With HSE06 on r2SCAN geometries, we obtain for an extra Ge atom in organosilicate glass (SiCOH), CH2 bridge fraction 25% (E_F − E_VBM = E_g/2) (remark: not checked against measurements; the glass is a bond-switching model; no lower charge was tried) a lowest-energy charge state of 0.00 e.